{"compound": "amorphous In-Ga-Zn oxide (In:Ga:Zn = 4:1:1)", "system": "In atom (neighbours O at 2.07, 2.08, 2.13, 2.14 and 2.25 Å; nearest metal Ga at 3.16 Å), defect-free, quenched sample 6", "method": "r²SCAN", "remark": "not checked against measurements; a learned potential made the glass", "In 1s XPS binding energy shift (initial-state approximation) referenced to the mean of all In sites in the defect-free film [eV]": 0.06}
{"compound": "amorphous InGaZnO4 (cooled at 270 K/ps)", "system": "In atom (bonded to 5 O; to 6 O without the defect; 3.49 Å from the defect) at an O vacancy with one H 4.6 Å away (charge +1; as H on metal; the missing O was bonded to 1 In and 3 Zn; the metals nearest to the vacant site are Zn at 1.9 Å, Zn at 2.3 Å, In at 2.6 Å, Zn at 2.9 Å and Ga at 3.2 Å)", "method": "r²SCAN", "remark": "not checked against measurements; a learned potential made the glass; includes a lasting rearrangement of the glass; without the cell's charged background, about 0.2 eV higher per unit of positive charge; with the core hole its sign may differ", "In 1s XPS binding energy shift (initial-state approximation) referenced to the mean of all In sites in the defect-free film [eV]": -0.28, "initial-state In 1s core-level binding energy shift relative to the same atom in the defect-free structure [eV]": -0.39}
{"compound": "amorphous oxide with a metal composition of In:Ga:Zn = 5:1:6", "system": "In atom (bonded to 5 O; 3.96 Å from the defect) at interstitial H (charge +1; as a hydroxyl; nearest metals Zn at 2.5 Å, Zn at 2.5 Å, Zn at 2.5 Å, Zn at 2.6 Å and Zn at 2.8 Å)", "method": "r²SCAN", "remark": "not checked against measurements; a learned potential made the glass; includes a lasting rearrangement of the glass; without the cell's charged background, about 0.2 eV higher per unit of positive charge; with the core hole its sign may differ", "In 1s XPS binding energy shift (initial-state approximation) referenced to the mean of all In sites in the defect-free film [eV]": 0.20, "initial-state In 1s core-level binding energy shift relative to the same atom in the defect-free structure [eV]": -0.02}
{"compound": "amorphous In-Zn oxide (In:Zn = 5:1)", "system": "In atom (bonded to 5 O; 3.75 Å from the defect) at interstitial H (charge -1; as a hydroxyl; nearest metals In at 2.5 Å, In at 2.6 Å, In at 2.6 Å, In at 2.8 Å and In at 2.9 Å)", "method": "r²SCAN", "remark": "not checked against measurements; a learned potential made the glass; it may ionize in a larger cell; metals trap two of the electrons, and in HSE06 such forms are almost never as stable as charge +1; without the cell's charged background, about 0.2 eV higher per unit of positive charge; with the core hole its sign may differ", "In 1s XPS binding energy shift (initial-state approximation) referenced to the mean of all In sites in the defect-free film [eV]": 0.14, "initial-state In 1s core-level binding energy shift relative to the same atom in the defect-free structure [eV]": 0.12}
{"compound": "amorphous In-Ga oxide (In:Ga = 2:1)", "system": "In atom (bonded to 6 O; 2.82 Å from the defect) at interstitial H (charge -1; as a hydroxyl; nearest metals Ga at 2.6 Å, In at 2.7 Å, In at 2.7 Å, In at 2.8 Å and Ga at 3.0 Å)", "method": "r²SCAN", "remark": "not checked against measurements; a learned potential made the glass; it may ionize in a larger cell; metals trap two of the electrons, and in HSE06 such forms are almost never as stable as charge +1; without the cell's charged background, about 0.2 eV higher per unit of positive charge; with the core hole its sign may differ", "In 1s XPS binding energy shift (initial-state approximation) referenced to the mean of all In sites in the defect-free film [eV]": -0.02, "initial-state In 1s core-level binding energy shift relative to the same atom in the defect-free structure [eV]": 0.40}
{"compound": "amorphous oxide with a metal composition of In:Ga:Zn = 2:1:1", "system": "In atom (with a share of the trapped electrons; neighbours O at 2.09, 2.10, 2.21, 2.32 and 2.49 Å; nearest metal In at 2.89 Å; 4.07 Å from the defect) at interstitial H (charge -1; as a hydroxyl; nearest metals Zn at 2.6 Å, In at 2.7 Å, In at 3.0 Å, In at 3.1 Å and In at 3.1 Å)", "method": "r²SCAN", "remark": "not checked against measurements; a learned potential made the glass; metals trap two of the electrons, and in HSE06 such forms are almost never as stable as charge +1; includes a lasting rearrangement of the glass; without the cell's charged background, about 0.2 eV higher per unit of positive charge; with the core hole its sign may differ", "In 1s XPS binding energy shift (initial-state approximation) referenced to the mean of all In sites in the defect-free film [eV]": 0.02, "initial-state In 1s core-level binding energy shift relative to the same atom in the defect-free structure [eV]": 0.07}
{"compound": "amorphous In-Ga-Zn oxide (In:Ga:Zn = 3:1:1)", "system": "In atom (bonded to 6 O; 3.92 Å from the defect) at an O vacancy (charge 0; the missing O was bonded to 3 In and 1 Zn; nearest metals In at 1.8 Å, In at 2.1 Å, Zn at 2.4 Å, In at 2.4 Å and Ga at 2.9 Å)", "method": "r²SCAN", "remark": "not checked against measurements; a learned potential made the glass; with the core hole its sign may differ", "In 1s XPS binding energy shift (initial-state approximation) referenced to the mean of all In sites in the defect-free film [eV]": 0.08, "initial-state In 1s core-level binding energy shift relative to the same atom in the defect-free structure [eV]": 0.25}
{"compound": "amorphous ternary oxide containing indium and zinc in a mole ratio of 2 to 1", "system": "In atom (with a share of the trapped electrons; neighbours O at 2.06, 2.13, 2.19 and 2.28 Å; nearest metal In at 2.78 Å; 1.75 Å from the defect) at an O vacancy holding one H (charge -1; as H on metal; the missing O was bonded to 3 In; nearest metals In at 1.7 Å, In at 1.9 Å, In at 2.2 Å, In at 3.3 Å and In at 3.7 Å)", "method": "r²SCAN", "remark": "not checked against measurements; a learned potential made the glass; it may ionize in a larger cell; metals trap two of the electrons, and in HSE06 such forms are almost never as stable as charge +1; without the cell's charged background, about 0.2 eV higher per unit of positive charge; with the core hole its sign may differ", "In 1s XPS binding energy shift (initial-state approximation) referenced to the mean of all In sites in the defect-free film [eV]": 0.12, "initial-state In 1s core-level binding energy shift relative to the same atom in the defect-free structure [eV]": 0.25}
{"compound": "amorphous oxide with a metal composition of In:Ga:Zn = 3:1:2", "system": "In atom (bonded to 5 O; 3.95 Å from the defect) at interstitial H (charge -1; as a hydroxyl; nearest metals Ga at 2.4 Å, Ga at 2.5 Å, In at 2.6 Å, In at 2.7 Å and Zn at 3.2 Å)", "method": "r²SCAN", "remark": "not checked against measurements; a learned potential made the glass; it may ionize in a larger cell; metals trap two of the electrons, and in HSE06 such forms are almost never as stable as charge +1; without the cell's charged background, about 0.2 eV higher per unit of positive charge; with the core hole its sign may differ", "In 1s XPS binding energy shift (initial-state approximation) referenced to the mean of all In sites in the defect-free film [eV]": 0.07, "initial-state In 1s core-level binding energy shift relative to the same atom in the defect-free structure [eV]": 0.01}
{"compound": "amorphous ternary oxide containing indium and zinc in a mole ratio of 1 to 2", "system": "In atom (bonded to 5 O; 2.42 Å from the defect) at an O vacancy with one H 3.9 Å away (charge -1; as H on metal; the missing O was bonded to 1 In and 3 Zn; the metals nearest to the vacant site are In at 1.7 Å, Zn at 1.8 Å, In at 2.4 Å, In at 2.5 Å and Zn at 3.2 Å)", "method": "r²SCAN", "remark": "not checked against measurements; a learned potential made the glass; it may ionize in a larger cell; metals trap two of the electrons, and in HSE06 such forms are almost never as stable as charge +1; includes a lasting rearrangement of the glass; without the cell's charged background, about 0.2 eV higher per unit of positive charge; with the core hole its sign may differ", "In 1s XPS binding energy shift (initial-state approximation) referenced to the mean of all In sites in the defect-free film [eV]": 0.10, "initial-state In 1s core-level binding energy shift relative to the same atom in the defect-free structure [eV]": 0.16}
{"compound": "amorphous ternary oxide containing indium and zinc in a mole ratio of 1 to 1", "system": "In atom (bonded to 5 O; 2.56 Å from the defect) at an O vacancy holding one H (charge -1; as H on metal; the missing O was bonded to 1 In and 3 Zn; nearest metals Zn at 2.2 Å, Zn at 2.2 Å, Zn at 2.2 Å, In at 2.3 Å and Zn at 2.7 Å)", "method": "r²SCAN", "remark": "not checked against measurements; a learned potential made the glass; it may ionize in a larger cell; metals trap two of the electrons, and in HSE06 such forms are almost never as stable as charge +1; without the cell's charged background, about 0.2 eV higher per unit of positive charge; with the core hole its sign may differ", "In 1s XPS binding energy shift (initial-state approximation) referenced to the mean of all In sites in the defect-free film [eV]": 0.00, "initial-state In 1s core-level binding energy shift relative to the same atom in the defect-free structure [eV]": 0.12}